Crystal & Space group & Case & Theory & Remark & Cleavage energy [J/m²] \\
\hline
Ga$_{2}$SeS & R3m & freestanding sheet, 1L & PBE+D3(BJ) & - & 0.29 \\
arsenic triiodide (AsI$_{3}$) & P$\bar{3}$1m & freestanding sheet, 3-layer slab & PET-OMat-S+D3(BJ) (machine-learned potential) & - & 0.21 \\
SbGaSe2Te & R3m & sheet, 1 layer & PBE+D3(BJ) & - & 0.48 \\
B$_{2}$CTe & P3m1 & freestanding sheet, 1L & rev-vdW-DF2 & - & 0.59 \\
InGaS$_{2}$ & R3m & freestanding sheet, 1L & PET-OMAD-S+D3(BJ) (machine-learned potential) & - & 0.46 \\
LaTe3 & Cmcm & sheet, 2 layers & LDA & doubtful & 0.34 \\
bismuth telluride (Bi$_{2}$Te$_{3}$) & R$\bar{3}$m & freestanding sheet, 2-layer slab & LDA & - & 0.32 \\
PbSnS$_{2}$ & P2$_{1}$/m & freestanding sheet, 2-layer slab & rev-vdW-DF2 & - & 0.45 \\